| crystal | space group | system | functional | cell volume per atom [Å³ per atom] |
|---|---|---|---|---|
| ScInAlN3 | #156 | P3m1 order with 17% unlike pairs | GGA-PBEsol | 10.7 |